Simulation summary

NaAlSbH (space group P6₃mc, #186) was studied in CAM-B3LYP, where its theoretical electronic band gap equals 4.77 eV.
GeSbSe₃ (space group R3m, #160) was studied in DFT-LDA, where its lowest Γ-point phonon frequency excluding acoustic modes (imaginary reported as negative) equals 58.04 1/cm.